a-SiO<sub>2</sub> slab with 4.1 surface OH per nm², reaction O-[C3H9Si]* + TaCl5 → O-TaCl4* + [C3H9Si]Cl at a full inhibitor layer of (dimethylamino)trimethylsilane (bound by SiMe3(NMe2) + H* → SiC3H9* + C2H7N; 2.8 per nm²), in-plane cell area 1.45 nm²
functional: optB88-vdW//r2SCAN+rVV10
remark: not checked against measurements; an unconfirmed saddle; one patch of a glass that a learned potential made; the slab has a lower form
transition-state energy (relative to the separated reactants): 0.83 eV
activation barrier (from the adsorbed state): 1.56 eV

a-Al<sub>2</sub>O<sub>3</sub> slab with 7.2 surface OH per nm², reaction MoCl5 → MoCl4* + Cl* at a full inhibitor layer of methanesulfonic acid (bound by MeSO3H + OH* → CH3SO3* + H2O; 3.6 per nm²), in-plane cell area 1.11 nm²
functional: rev-vdW-DF2//r2SCAN+rVV10
remark: not checked against measurements; one patch of a glass that a learned potential made; the slab has a lower form
transition-state energy (relative to the separated reactants): 1.81 eV
activation barrier (from the adsorbed state): 2.67 eV
shift of the transition-state energy by the inhibitor (inhibited less uninhibited surface, each at its best site): 3.22 eV

amorphous Si3N4 with 4.3 NH2 and 4.3 NH per nm², reaction [C5H7O2]* + Ru(dmpd)2 → dmpd* + [C5H7O2]Ru(dmpd) (Ru(dmpd)2 = bis(2,4-dimethylpentadienyl)ruthenium) at a full inhibitor layer of acetylacetone (enol) (bound by Hacac + NH2* → C5H7O2* + NH3; 3.4 per nm²), less one molecule per cell,, 1.16 nm² cell
functional: r2SCAN+rVV10
remark: not checked against measurements; from a constrained structure, not a true saddle; its edge-sharing tetrahedra may be unusually reactive; one patch of a glass that a learned potential made; the slab has a lower form
transition-state energy (relative to the separated reactants): 6.32 eV
activation barrier (from the adsorbed state): 7.17 eV

clean Ru(0001) surface, reaction [C2H5O]* + Ru(tmm)(CO)3 → [C2H5O]Ru(tmm)(CO)2* + CO (Ru(tmm)(CO)3 = tricarbonyl(trimethylenemethane)ruthenium) at a full inhibitor layer of ethanol (bound by EtOH → C2H5O* + ½ H2; 5.7 per nm²), in-plane cell area 1.57 nm²
functional: r2SCAN+rVV10
remark: not checked against measurements; from a constrained structure, not a true saddle
transition-state energy (relative to the separated reactants): 3.33 eV
activation barrier (from the adsorbed state): 3.80 eV

clean W(110) surface, reaction [C5H14NSi]* + MoCp2H2 → H* + [C5H14NSi]MoH(C5H5)2* (MoCp2H2 = bis(cyclopentadienyl)dihydridomolybdenum) at a full inhibitor layer of (dimethylamino)trimethylsilane (bound by SiMe3(NMe2) → SiC5H14N* + ½ H2; 2.0 per nm²), in-plane cell area 1.48 nm²
functional: optB88-vdW//r2SCAN+rVV10
remark: not checked against measurements; a structure isn't fully relaxed; from a constrained structure, not a true saddle
transition-state energy (relative to the separated reactants): 3.60 eV
activation barrier (from the adsorbed state): 4.38 eV